Calculated properties

Within r²SCAN+rVV10, PtBa$_{4}$ in P2/m is found to have an elastic modulus c$_{46}$ of 0.2 GPa.
Cu$_{4}$BaP$_{2}$ in R-3m was studied in r2SCAN, where its volume equals 16.6 Å³/atom.